[r2SCANh] Cs2LiMnH6 in No. 147, neutral Mn interstitial, supercell of 30 atoms: calculated maximum bandgap in the neighbourhood of the Fermi energy = 1.716 eV, calculated gap between the highest occupied and lowest unoccupied levels = 1.716 eV, total magnetic moment per cell = 9 μ_B, maximum spin magnetic moment on a single atom = 4.065 μ_B
[PET-OMAD-S (machine-learned potential)] Ag4Al3 in R3m: atomic volume = 16 A^3/atom
[r²SCAN] RuWO5 in No. 51, neutral Ru on the W site, supercell of 28 atoms (remark: doubtful: the result may have an error that comes from the set-up or the analysis): average outward movement of the atoms coordinating the defect site = 0.037 Å
[r²SCAN] ordered Mg0.4Cd0.6S0.2Te0.8 in No. 8, substitutional Be on the Mg site, 1 out of 6: ΔE_sub = 1.4 eV
[HSE06] Fe6GaGe in No. 187, neutral Fe vacancy (site 1 of 2), 24-atom cell, μ_i = μ_i(pure element) (remark: doubtful: it includes the strain energy of another functional's geometry): defect formation enthalpy ΔH_f = 0.6 eV
[GGA-PBEsol] Ba9Ga4 in No. 87, (001) slab, thickness t = 8.4 Å: surface energy per unit area = 0.4 J/m^2
[r2SCAN+rVV10] MgVO3 in No. 63, substitutional In on the Mg site, 1 out of 6: ΔE_sub = 4.6 eV
[GGA-PBEsol] SrCa3Zn8 in P3m1, neutral Zn vacancy (site 1 of 4), 36-atom cell, from the pure elements: defect formation enthalpy ΔH_f = 1.6 eV
[HSE06] NbPt4Pd2, film with its surfaces parallel to the (110) planes, film thickness ~11 Å, plane indexed on the ordered lattice, Ni replacing the outermost Pd atoms: electronic density of states near the Fermi level (within about 0.2 eV) = 0.481 states/eV per atom
[rVV10] Co2S25 in No. 1, near configuration: total magnetic moment per cell = 2 μ_B, maximum spin magnetic moment on a single atom = 1.549 μ_B, pair interaction energy E_int (negative values indicate attraction) = -1.053 eV
[HSE06] Ba2CaAg2S4 in C2/m, (010) surface, 6.1 Å film: calculated energy gap = 0.5 eV
[r²SCAN] Cd6HgSeTe6 in No. 160, substitutional Sb on the Te site (site 4 of 6), 1 out of 18: lattice parameter a = 4.588 Å, length of lattice vector c = 78.93 Å, average distance from the dopant site to its 4 nearest neighbors = 2.749 Å, relative change in volume per atom = -0.169 %
[r2SCAN+SOC] TaMo in P4mm, neutral Mo vacancy (next to 9 Mo and 5 Ta), 24-atom cell: electronic density of states near the Fermi level (within about 0.4 eV) = 0.849 states/eV per atom
[r²SCAN] Fe3Co2PtNi6 in No. 25: lattice parameter a = 3.556 Å, unit cell dimension b = 3.587 Å, length of lattice vector c = 10.67 Å
[HISS] Sn5S6 in No. 12, (010) slab, thickness t = 11.2 Å: ionization potential = 5.5 eV
[LDA] CrRh8 in I4/mmm, neutral Rh vacancy (next to 2 Cr and 10 Rh), 27-atom cell, Rh-rich (remark: doubtful: it includes the strain energy of another functional's geometry): defect formation enthalpy ΔH_f = 2.9 eV